First-principles data

formula; space group; theory; remark; top optical phonon [cm-1]
TiRu3; Pm-3m, #221; hybrid DFT (HSE06); without LO-TO splitting; 235
RbAgS; P-6m2, #187; MACE-MPA-0 (machine-learned potential); without LO-TO splitting; 167